{"compound": "amorphous In-Ga-Zn oxide (In:Ga:Zn = 1:4:1)", "system": "O atom (bonded to 1 In and 2 Ga; 2.83 Å from the defect) (the lower in coupling of 2 such) at interstitial H (charge -1; as H on metal; nearest metals Ga at 1.6 Å, Zn at 2.7 Å, Ga at 3.1 Å, Ga at 3.2 Å and Zn at 3.3 Å)", "method": "HSE06 on r2SCAN geometries", "remark": "such values missed their lab check; a learned potential made the glass; usually not the lowest form at this charge", "C_Q (e²qQ/h) of ¹⁷O [MHz]": 3.02}
{"compound": "Ga-Zn-O in the amorphous phase (Ga:Zn at. ratio 1:2)", "system": "O atom (bonded to 1 Ga and 3 Zn; 3.42 Å from the defect) at an O vacancy holding one H (charge +1; as H on metal; the missing O was bonded to 1 Ga and 2 Zn; nearest metals Ga at 1.7 Å, Zn at 1.9 Å, Zn at 3.3 Å, Zn at 3.3 Å and Ga at 3.3 Å)", "method": "r2SCAN", "remark": "such values missed their lab check; a learned potential made the glass", "C_Q (e²qQ/h) of ¹⁷O [MHz]": 3.67, "EFG asymmetry parameter η": 0.35}
{"compound": "In-Zn-O in the amorphous phase (In:Zn at. ratio 1:2)", "system": "O atom (bonded to 2 In and 2 Zn at 1.94 to 2.20 Å), non-defective cell, melt-quench realization 6", "method": "LAK on r2SCAN geometries", "remark": "such values missed their lab check; a learned potential made the glass", "C_Q (e²qQ/h) of ¹⁷O [MHz]": -1.87}
{"compound": "amorphous Ga-Zn oxide (Ga:Zn = 5:1)", "system": "O atom (bonded to 3 Ga at 1.87 to 1.92 Å) (the higher in coupling of 2 such), defect-free, quenched sample 5", "method": "LAK on r2SCAN geometries", "remark": "such values missed their lab check; a learned potential made the glass", "C_Q (e²qQ/h) of ¹⁷O [MHz]": 5.00}
{"compound": "In-Ga-O in the amorphous phase (In:Ga at. ratio 2:1)", "system": "O atom (bonded to 4 In at 2.11 to 2.28 Å), non-defective cell, melt-quench realization 6", "method": "LAK on r2SCAN geometries", "remark": "such values missed their lab check; a learned potential made the glass; the sign means little, as η is near 1", "C_Q (e²qQ/h) of ¹⁷O [MHz]": 1.89}
{"compound": "amorphous In-Ga-Zn oxide (In:Ga:Zn = 2:1:3)", "system": "O atom (bonded to 3 In and 1 Zn; 3.04 Å from the defect) at an O vacancy holding one H (charge +1; as H on metal; the missing O was bonded to 2 In, 1 Ga and 1 Zn; nearest metals Ga at 1.7 Å, In at 2.2 Å, In at 2.5 Å, Zn at 2.5 Å and Ga at 3.2 Å)", "method": "r2SCAN", "remark": "such values missed their lab check; a learned potential made the glass", "C_Q (e²qQ/h) of ¹⁷O [MHz]": 2.80, "EFG asymmetry parameter η": 0.46}
{"compound": "amorphous In-Ga oxide (In:Ga = 1:5)", "system": "O atom (bonded to 3 Ga at 1.80 to 1.91 Å), defect-free, quenched sample 5", "method": "r2SCAN with semicore states", "remark": "such values missed their lab check; a learned potential made the glass", "C_Q (e²qQ/h) of ¹⁷O [MHz]": 4.57}
{"compound": "In-Zn-O in the amorphous phase (In:Zn at. ratio 2:1)", "system": "O atom (bonded to 3 In and 1 Zn at 1.96 to 2.21 Å), non-defective cell, melt-quench realization 4", "method": "LAK on r2SCAN geometries", "remark": "such values missed their lab check; a learned potential made the glass", "C_Q (e²qQ/h) of ¹⁷O [MHz]": 1.73}
{"compound": "a-In–Ga–Zn–O with cation ratio In:Ga:Zn = 3:1:1", "system": "O atom (bonded to 1 In and 3 Ga; 2.57 Å from the defect) at an O vacancy holding two H (charge +2; as one H on metal and a hydroxyl; the missing O was bonded to 1 In and 2 Ga; nearest metals Ga at 1.9 Å, Ga at 2.2 Å, In at 2.8 Å, In at 3.4 Å and In at 3.5 Å)", "method": "LAK on r2SCAN geometries", "remark": "such values missed their lab check; a learned potential made the glass", "C_Q (e²qQ/h) of ¹⁷O [MHz]": 2.10}
{"compound": "amorphous In-Ga-Zn oxide (In:Ga:Zn = 5:1:3)", "system": "O atom (bonded to 1 In, 1 Ga and 2 Zn; 3.00 Å from the defect) at an O vacancy holding one H (charge -1; as H on metal; the missing O was bonded to 3 In and 1 Zn; nearest metals In at 1.6 Å, In at 2.0 Å, Zn at 2.1 Å, In at 2.7 Å and In at 3.4 Å)", "method": "r2SCAN", "remark": "such values missed their lab check; a learned potential made the glass; it may ionize in a larger cell; metals trap two of the electrons, and in HSE06 such forms are almost never as stable as charge +1", "C_Q (e²qQ/h) of ¹⁷O [MHz]": -2.44, "EFG asymmetry parameter η": 0.65}
{"compound": "a-In–Ga–Zn–O with cation ratio In:Ga:Zn = 3:2:1", "system": "O atom (neighbours Ga at 1.82 Å (which has 4 O), Ga at 1.88 Å (5 O), In at 2.10 Å (6 O); 3.42 Å from the defect) at an O vacancy holding two H (charge 0; as two H on metals; the missing O was bonded to 3 In and 1 Ga; nearest metals In at 2.1 Å, Ga at 2.2 Å, In at 2.4 Å, In at 2.4 Å and Ga at 3.7 Å)", "method": "r2SCAN", "remark": "such values missed their lab check; a learned potential made the glass; the sign means little, as η is near 1", "C_Q (e²qQ/h) of ¹⁷O [MHz]": 3.72, "EFG asymmetry parameter η": 0.91}
{"compound": "a-In–Ga–Zn–O with cation ratio In:Ga:Zn = 4:1:1", "system": "O atom (bonded to 1 In and 2 Zn; 3.85 Å from the defect) at interstitial H (charge +1; as a hydroxyl; nearest metals Ga at 2.7 Å, Ga at 2.7 Å, In at 2.8 Å, In at 2.8 Å and In at 3.0 Å)", "method": "HSE06 on r2SCAN geometries", "remark": "such values missed their lab check; a learned potential made the glass", "C_Q (e²qQ/h) of ¹⁷O [MHz]": 5.49}